Compound; Space group; Functional; Elastic constant (C11) [GPa]; Elastic constant (C12) [GPa]; Elastic constant (C13) [GPa]; Elastic constant (C22) [GPa]; Elastic constant (C23) [GPa]; Elastic constant (C33) [GPa]
YbMgPd; Pnma; r2SCAN meta-GGA; 94.2; 54.2; 39.4; 86.9; 54.0; 98.9
Ca3Ag2Al9; Immm; r2SCAN meta-GGA; 134; 51.0; 28.2; 119; 32.2; 125